Calculated properties

compound  symmetry  case  method  remark  result
P21/c ZrO2 with C substituting on 1.56% of anion sites, charge-balanced by O vacancies at 1.56% site concentration  -  stress-free, Zr32CO62 cell  r²SCAN+rVV10  not checked against measurements  minimum pseudocubic lattice parameter 5.145 Å; intermediate pseudocubic lattice parameter 5.223 Å; largest of the three pseudocubic cell lengths 5.318 Å
non-crystalline In-Zn oxide of metal composition In:Zn = 2:1  -  H atom (neighbours Zn at 1.73 Å (which has 4 O), In at 1.83 Å (4 O); nearest O at 2.24 and 2.63 Å) at an O vacancy with one H 2.6 Å away (charge 0; as H on metal; the missing O was bonded to 3 In and 1 Zn; the metals nearest to the vacant site are In at 1.8 Å, Zn at 1.9 Å, In at 2.2 Å, In at 2.7 Å and In at 3.4 Å)  r²SCAN  not checked against measurements; a learned potential made the glass; the structure isn't a minimum in HSE06; it may ionize in a larger cell; this form is never the stable one in HSE06  ¹H Fermi contact hyperfine coupling 53 MHz; ¹H hyperfine coupling tensor principal component (smallest in magnitude) 51.9 MHz; ¹H hyperfine coupling tensor principal component (intermediate in magnitude) 52.2 MHz; principal hyperfine parameter Aii of ¹H (largest in magnitude) 55.0 MHz
Si3N4 on polar GaN surfaces  -  N atom (bonded to 4 Ga at 1.91 to 2.00 Å; 2.3 Å from the defect's centre; 6.0 Å into the GaN from the interface at the N face (000-1) of GaN) at interstitial H (charge -1; 4.7 Å into the GaN from the interface at the N face (000-1) of GaN) in a stack  PBEsol ΔSCF on HSE06 geometries  atoms' shifts narrowly missed their lab check; one small model of the interface  N 1s binding energy shift referenced to the average in the interior of defect-free GaN -0.55 eV; N 1s core-level shift in the initial-state approximation, relative to the average for atoms inside the GaN in the absence of the defect -0.52 eV; N 1s core-level shift due to final-state screening, measured from the interior average of the GaN with the defect absent -0.03 eV
gas-phase dissociative ionization e⁻ + AsMe2(SiMe3) → AsMe(SiMe3)⁺ (rearranged) + CH3 + 2 e⁻  -  -  PBE0-D3(BJ)//ωB97X-D3(BJ)  not checked against measurements  minimum energy thermochemically required for the reaction at 0 K 9.78 eV
GaN  -  complex formed by Sc at the Ga position and Ca at the Ga position, charge +1, spin 1, about Cs symmetry, nucleus: Ga with 4 N at 1.93 to 1.95 Å, 4.66 Å from the atom with the most spin, mean of 2 alike  DD-PBE0 on HSE06 geometries  -  spin-up minus spin-down electron count in the atom's Voronoi cell 0.004 electrons
reaction Hf(MeCp)(NH2)* + H* → Hf(NH2)* + MeCpH* on Hf/N-terminated HfN(100)  -  MeCpH: 1-methylcyclopentadiene  harmonic transition-state theory on optB88-vdW//rev-vdW-DF2  the same calculation in rev-vdW-DF2 missed its lab check on barriers; only an estimate, as no saddle converged  log10 of the forward reaction rate per site in s⁻¹ at unit coverages and 200 °C -22.4; log10 of the forward reaction rate per site in s⁻¹ at unit coverages and 300 °C -16.1; log10 of the forward reaction rate per site in s⁻¹ at unit coverages and 400 °C -11.7; 300 °C reverse rate constant per site at unit coverages, log10(k/s⁻¹) 2.0
h-BN  #194  complex formed by the N vacancy and Be at the B position, at the measured lattice, charge -1, spin 1/2, about C2v symmetry, nucleus: N with 3 B at 1.44 to 1.45 Å, 4.09 Å from the atom with the most spin, mean of 2 alike  r²SCAN on HSE06 geometries  -  quadrupolar coupling constant CQ for nitrogen-14 -0.07 MHz; spin-up minus spin-down electron count in the atom's Voronoi cell 0.008 electrons
amorphous oxide with a metal composition of In:Ga:Zn = 1:3:6  -  15 O atoms (those within 4 Å of the defect) at an O vacancy with one H 2.5 Å away (charge -1; as H on metal; the missing O was bonded to 1 Ga and 2 Zn; the metals nearest to the vacant site are Zn at 1.3 Å, Ga at 1.7 Å, Ga at 2.8 Å, Zn at 2.9 Å and Zn at 3.4 Å)  r²SCAN  not checked against measurements; a learned potential made the glass; metals trap two of the electrons, and in HSE06 such forms are almost never as stable as charge +1; without the cell's charged background, about 0.2 eV higher per unit of positive charge  mean initial-state O 1s core-level shift (CLS) in binding energy vs. the same atoms without the defect -0.11 eV
rutile GeO2, clean (110) surface  -  ordered monolayer of the carboxylic acid C13H26O2 (R-COOH → RCOO* + H*, R = dodecyl, H* on a surface anion), 4.2 molecules per nm², 3 per cell  rev-vdW-DF2  sensitive to the slab's thickness; protons moved, so the layer isn't quite the equation's product  tail gauche bond count 0 per cell; number of adsorbate–surface bonds averaged over the molecules 1.33 per molecule; average O–Ge bond length (molecule–surface) 2.02 Å
amorphous oxide with a metal composition of In:Ga:Zn = 2:1:1  -  O atom (neighbours Zn at 2.07 Å (which has 4 O), In at 2.15 Å (5 O), In at 2.26 Å (5 O), In at 2.35 Å (6 O)), defect-free, quenched sample 5, 1 eV broadening, energy scale calibrated to ZnO's measured peak  LAK with a full core hole on r²SCAN geometries  not checked against measurements; a learned potential made the glass  absolute height of the 1st of 2 peaks in the oxygen K-edge absorption spectrum 0.96 Mb; σ_abs at O K-edge peak 2 of 2 0.84 Mb
NbN  #225  in shear on (111) along [1-10], other stresses relaxed  r²SCAN  this method missed its lab check; in r2SCAN the structure is unstable, or nearly so, even before it's strained; earlier instabilities weren't tested  ideal shear strength (first maximum of the true stress) 12.1 GPa; ratio of ideal shear strength to shear modulus 0.090
transition state for diffusion of Si into the Al-terminated γ-TiAl(110) surface  -  indices of the four-atom cell, 1.5 Si atoms/nm², between its most stable site on the surface and that up to 2.15 Å deep  rev-vdW-DF2  a whole plane shifted sideways, so it may depend on the slab's size; rough, as the saddle is mainly a motion of other atoms; the saddle leads to a state with a displaced host atom  vibrational wavenumber of Si in the frozen host (lower of two modes normal to the path) 360 cm^-1; frequency ν of the stiffer of the two Si vibrations perpendicular to the diffusion path, host held fixed 442 cm^-1
AlSb  #216  in shear on (111) along [1-10], other stresses relaxed  r²SCAN  -  frequency of the softest non-translational phonon mode in a small supercell under 28% shear strain (negative values denote imaginary modes) 0.96 THz
HfZrO4  Pc  La on Hf's site next to W on Hf's site, polar orthorhombic phase, Hf and Zr in alternate (001) planes, charge +1, atom: O with 1 W at 1.81 Å, 1 Zr at 2.34 Å and 1 La at 2.49 Å, 1.8 Å from the defect  HSE06 ΔSCF on r²SCAN geometries  such values missed their lab check  O 1s BE shift referenced to the same crystallographic site in the pristine host 1.25 eV; O 1s core-level binding energy shift relative to the average over O sites in the perfect crystal 1.01 eV
gaseous NbH4Cp  -  -  ωB97X-D3(BJ)  -  electric dipole magnitude 3.48 D
aqueous oxidation of the Si-P bond of SiH2(OH)-PH2 (a cluster model of phosphorus-doped silicon) by H2SO5  -  3 further explicit waters, etchant at 1 mol/L, its parts already together, multistep oxidation  ωB97M-V/C-PCM//B3LYP-D4  this method missed its lab check; in ωB97M-V/SMD it lies below a neighboring minimum, so is no barrier from that side  Gibbs free energy of TS2 (2 H transfers) relative to the separated reactants at 25 °C -322.9 kJ mol⁻¹; relative Gibbs energy of TS4 (Si-P bond breaking, 25 °C, separated reactants set to zero) -346.8 kJ mol⁻¹